compound, symmetry, case, theory, result
AlIrLiNb, P4̄2m, -1.6% biaxial strain in the (100) plane, r2SCAN meta-GGA, mean density of states in a window of roughly ±0.4 eV centred on EF 0.184 states/eV per atom; E_strained − E_unstrained 5.820 meV atom⁻¹; mean biaxial stress (tension positive) -3.986 GPa
Ti2V2CN3, Cmmm, +2.4% uniaxial strain along [001], r2SCAN meta-GGA, mean density of states in a window of roughly ±0.2 eV centred on EF 0.480 states/eV per atom; E_strained − E_unstrained 7.394 meV atom⁻¹; σ_uniaxial (tensile > 0) 11.16 GPa